Calculated properties

r²SCAN ΔSCF predicts that an O atom (neighbours Ga at 1.81 Å (which has 4 O), Ga at 1.88 Å (5 O), In at 2.10 Å (6 O); 3.45 Å from the defect) at an O vacancy holding one H (charge +1; as H on metal; the missing O was bonded to 3 In and 1 Ga; nearest metals In at 2.1 Å, In at 2.3 Å, In at 2.3 Å, Ga at 2.4 Å and Ga at 3.7 Å) in amorphous indium gallium zinc oxide with an atomic ratio of In:Ga:Zn = 3:2:1 (remark: not checked against measurements; a learned potential made the glass; without the cell's charged background, about 0.2 eV higher per unit of positive charge) has a core-level O 1s binding-energy shift (relative to its element's mean in the defect-free film) of -0.79 eV.